First-principles data

With HSE06, we obtain for the (001) surface of Ti3Sn5S12 (space group Pm) (ending in S over Sn and S, from the bulk band edges) an ionization potential (IP) of 5.32 eV. With PBE0, we obtain for a substitutional Mg impurity at the B site next to a substitutional C impurity at the B site in hexagonal boron nitride (remark: C_B–Mg_B(-2) has rearranged away from the named sites) a complex binding energy (positive means attraction) for $\mathrm{C_{B}}^{-}$ + $\mathrm{Mg_{B}}^{-}$ ⇌ ($\mathrm{C_{B}}$–$\mathrm{Mg_{B}}$)$^{2-}$ of 0.99 eV. With r2SCAN, we obtain for a dilute Si solute in NbRuP (space group Pnma) (remark: it replaces P) a solution energy referenced to the solute chemical potential at saturation of -0.19 eV and a volume change of 1.9 Å³ per solute atom. Calculations on Mg on Si's site in akimotoite (MgSiO3) (space group R-3) (in the growth that favours it most) with r2SCAN with HSE06 band edges (remark: further charges may be stable) yield a formation energy with the Fermi level at midgap of 0.22 eV.